Calculated properties

According to r²SCAN ΔSCF on r²SCAN+rVV10 geometries, a surface Cu atom (bonded to 9 Cu, and to Ir of the adsorbate; 0.1 Å above the adsorbate-free surface's top heavy atom; one of 4 alike) beside intact adsorbed (1,3-cyclohexadiene)(methylcyclopentadienyl)iridium on uncovered (111) face of copper (surface concentration Γ = 0.67 nm⁻²) (remark: its lab check passed, but had no case like this; partly dissociated, with a bond stretched by over 18%) has a Cu 2p3/2 BE (vs. E_F, one-point calibration to experiment) of 932.44 eV, a XPS chemical shift of Cu 2p3/2 from the substrate component of -0.36 eV, an initial-state contribution to the Cu 2p3/2 core-level shift relative to the substrate peak of -0.40 eV and a screening component of the substrate-referenced copper 2p3/2 binding-energy shift of 0.04 eV.